Ag$_{2}$AuGaY$_{4}$ (space group R$\bar{3}$m, no. 166) | r2SCAN | unscreened free-electron (Drude) plasma energy 3.76 eV | smallest principal Drude plasma energy ħω_p 3.66 eV | position of the lowest plasmon resonance 11.83 eV | fraction of incident sunlight absorbed by an opaque specimen 46 % | luminous transmittance of a 10 nm thick film 37 % | width of the photon-energy range with hyperbolic dispersion 0.00 eV
Co$_{2}$NiSe$_{4}$ (space group Fd$\bar{3}$m, no. 227) | HSE06 | theoretical E$_{g}$ 0.00 eV
Be$_{2}$H$_{5}$K (space group C2, no. 5) | HSE06 | theoretical E$_{g}$ 5.82 eV
AuIn$_{4}$La (space group Cmcm, no. 63) | r2SCAN | bulk modulus 65 GPa
Ba2Pt6BP (space group R-3m) | r2SCAN | interband ε$_{2}$ at 0.5 eV 88 | interband ε$_{2}$ at 0.75 eV 44 | interband ε$_{2}$ at 1 eV 19 | interband ε$_{2}$ at 1.25 eV 17 | interband ε$_{2}$ at 1.5 eV 18 | interband ε$_{2}$ at 2 eV 21
Cu$_{4}$Pt$_{3}$ (space group R3, no. 146) | r2SCAN | interband ε$_{2}$ at 0.5 eV 86 | interband ε$_{2}$ at 0.75 eV 67 | interband ε$_{2}$ at 1 eV 50 | interband ε$_{2}$ at 1.25 eV 43 | interband ε$_{2}$ at 1.5 eV 34 | interband ε$_{2}$ at 2 eV 22
AsLaSSr (space group R3m, no. 160) | r2SCAN+rVV10 | heat of formation -2.09 eV per atom
Au$_{3}$Ge$_{4}$MgSr$_{2}$ (space group P$\bar{4}$m2, no. 115) | r2SCAN | absorption cross section per unit volume of a small sphere in water from 400 to 700 nm 21 μm²/μm³ | absorption cross section per unit volume of a small sphere in water from 700 to 1350 nm 7.4 μm²/μm³
Cu$_{2}$LaNi (space group R3m, no. 160) | r2SCAN | interband ε$_{2}$ at 0.5 eV 84 | interband ε$_{2}$ at 0.75 eV 56 | interband ε$_{2}$ at 1 eV 30 | interband ε$_{2}$ at 1.25 eV 24 | interband ε$_{2}$ at 1.5 eV 26 | interband ε$_{2}$ at 2 eV 16
AgGaZn$_{14}$ (space group Amm2, no. 38) | r2SCAN | electron occupation of the 4d subshell per silver atom 9.8 | occupied Ag 4d band center relative to the Fermi level -5.77 eV | electron occupation of the 3d subshell per zinc atom 10 | occupied Zn 3d band center relative to the Fermi level -7.90 eV | electron occupation of the 4s subshell per gallium atom 1.6 | occupied Ga 4s band center relative to the Fermi level -6.96 eV
Al$_{2}$Cu$_{5}$ (space group Cccm, no. 66) | r2SCAN | EFG V$_{zz}$ (Al) -1.72 ×10²¹ V/m² | (V$_{xx}$ − V$_{yy}$)/V$_{zz}$ at the Al site 0.67 | size of the Al NMR quadrupolar coupling C$_{Q}$ 6.10 MHz | position of the highest-frequency peak in the aluminum NQR spectrum 1.70 MHz
Cu$_{11}$SiY (space group C2/m, no. 12) | r2SCAN | EFG V$_{zz}$ (Y) -1.01 ×10²¹ V/m² | (V$_{xx}$ − V$_{yy}$)/V$_{zz}$ at the Y site 0.72 | EFG V$_{zz}$ (Si) 1.89 ×10²¹ V/m² | (V$_{xx}$ − V$_{yy}$)/V$_{zz}$ at the Si site 0.50